{"formula": "Cu3Au-type Ag3Au", "xc": "LDA", "remark": "doubtful: it includes the strain energy of another functional's geometry", "ΔE_mix vs. Fm-3m Au and Fm-3m Ag [meV per atom]": -48.97}